Simulation summary

Formula  Space group  Case  Theory  Remark  Result
Ag₂SnZn₂(100)  P4/mbm  film 3.9 angstroms in thickness  r²SCAN  doubtful  near-Fermi-level density of states (DOS, window half-width ≈ 0.2 eV) 0.342 states/eV per atom
PSb₂Y₃  I4/mmm  -  GGA-PBEsol  -  frequency of the lowest Γ-point optical mode (negative values denote imaginary frequencies) 56.10 cm-1
C₈Hf₇Sr  Fmmm  near pair  LDA  doubtful: it includes the strain energy of another functional's geometry  pair interaction energy (negative = attractive) -0.393 eV
ordered SrMg₀.₈Zn₀.₂  P4/mmm  point defect Al_Zn, substitution level 1/4  PET-OMat-S (machine-learned potential)  -  substitution energy E_sub 0.12 eV
Ba₂IrO₆Sr  C2/m  -  PBEsol+SOC  -  magnetic moment 0.22 μ_B/atom
CsKS  P4/nmm  neutral point defect Oᵢ, relative to the pure elements, supercell of 24 atoms  GGA-PBEsol  -  defect formation enthalpy ΔHf -1.45 eV
Ag₂S₃SnTeZn  P1  -  r²SCAN0  -  calculated widest gap in the density of states around EF 1.889 eV; calculated HOMO-LUMO gap 1.889 eV
Ga₅IrZr₃  P31m  -  optPBE-vdW  -  near-Fermi-level density of states (DOS, window half-width ≈ 0.4 eV) 0.443 states/eV per atom
Mg₂Pt₃Zr  P4/mmm  neutral point defect V_Pt (next to 8 Mg and 4 Pt), relative to the pure elements, supercell of 24 atoms  GGA-PBEsol  -  defect formation enthalpy ΔHf 1.70 eV
HfN₄Y₂Zr  P2/m  neutral point defect V_Y (site 1 of 2), supercell of 64 atoms  r²SCAN  doubtful  near-Fermi-level density of states (DOS, window half-width ≈ 0.4 eV) 0.189 states/eV per atom
AlAuCa  Pnma  neutral point defect V_Ca, relative to the pure elements, supercell of 24 atoms  SevenNet-l3i5 (machine-learned potential)  -  defect formation enthalpy ΔHf 2.07 eV
Co₂Cu₅Ni  Pmm2  neutral point defect V_Ni, supercell of 32 atoms  r²SCAN  -  near-Fermi-level density of states (DOS, window half-width ≈ 0.4 eV) 0.582 states/eV per atom; spin polarization around the Fermi energy -40.09 %; total spin magnetic moment of the cell 15.04 μB; largest atomic spin magnetic moment 1.943 μB
fluorite-type PtSn₂  Fm3̄m  point defect Cd_Pt, substitution level 1/8  HISS  doubtful  near-Fermi-level density of states (DOS, window half-width ≈ 0.4 eV) 0.324 states/eV per atom
NbSiSe  P4/nmm  As substituting for Si, 1 in 8  rVV10  -  substitution energy E_sub 0.85 eV
Hf₂Si₂W(100)  P4/mbm  film 13.2 angstroms in thickness  PET-OMat-S (machine-learned potential)  -  surface energy γ 2.46 J/m2
CdNiF4  Cmmm  (100) surface, 10.4 Å film  r²SCAN  -  largest atomic spin magnetic moment 1.758 μB
Ag₆LaSr₂(101̄0)  P6/mmm  film 21.3 angstroms in thickness  r²SCAN  -  surface energy γ 0.78 J/m2
RuTa₃W₂(110)  P4/mmm  film 9.0 angstroms in thickness  GGA-PBEsol  -  calculated band gap 0.00 eV
C₂FeGd  Amm2  -  GGA-PBEsol  doubtful  magnetic moment 1.54 μ_B/atom
IrRhSi₂Zn₄(112̄0)  P6̄m2  film 10.1 angstroms in thickness  HISS  -  near-Fermi-level density of states (DOS, window half-width ≈ 0.2 eV) 0.220 states/eV per atom
ordered ZnSe₀.₅Te₀.₅  Cm  neutral point defect V_Te (site 1 of 3), relative to the pure elements, supercell of 36 atoms  r²SCAN  doubtful: it includes the strain energy of another functional's geometry  defect formation enthalpy ΔHf 3.07 eV
Ga₄In₂P₅Sb  Cm  neutral point defect V_Ga (site 2 of 4), relative to the pure elements, supercell of 36 atoms  GGA-PBEsol  -  defect formation enthalpy ΔHf 3.97 eV
antiperovskite CCo₃Sn  -  point defect B_C, substitution level 1/7  r²SCAN  doubtful  substitution energy E_sub -0.62 eV
S₅Sc₅Se(010)  P1̄  film 16.4 angstroms in thickness  HSE  doubtful: it includes the strain energy of another functional's geometry  surface energy γ 1.46 J/m2
Al₃Pd₂RhZr₃  P6̄2m  -  PET-MAD-S 1.6 (machine-learned potential)  doubtful: it relaxed to a cell whose proportions differ from the given one's by over 8%  cell volume per atom 17.5 Å³ per atom
C₈NbTa₃Ti₄  C2/m  -  PET-OMat-S (machine-learned potential)  -  arithmetic mean of the Voigt and Reuss shear moduli 179.2 GPa; E_VRH 440.8 GPa; Voigt-Reuss-Hill Poisson ratio ν_VRH 0.230
Al₄BaPt₄  I4/m  -  GGA-PBEsol  -  cell volume per atom 19.5 Å³ per atom
CsKO  C2/m  (001) surface, 13.5 Å film  r²SCAN  -  surface energy γ 0.19 J/m2
ordered Ta₀.₅Nb₁.₅Ga  Amm2  -  GGA-PBEsol  -  E_f -0.20 eV/atom
AgAuBi₄Cs₆K₄  C2/m  -  GGA-PBEsol  -  Cs₃K₂AuBi₂–Cs₃K₂AgBi₂ mixing energy (R3̄m endmembers as reference) -0.223 meV/atom; directional harmonic mean hole mass ⟨1/mh*⟩⁻¹ 0.921 m0
Pt₂Sn₃  R3̄c  point defect Pb_Sn, substitution level 1/18  r²SCAN  -  near-Fermi-level density of states (DOS, window half-width ≈ 0.4 eV) 0.396 states/eV per atom
AlGaNP  Pmn2₁  point defect Mn_Al, doped with 25% manganese  GGA-PBEsol  doubtful: the moment doesn't fit the electron count, so bands are partly filled on this k-mesh  total spin magnetic moment of the cell 2.563 μB; largest atomic spin magnetic moment 2.166 μB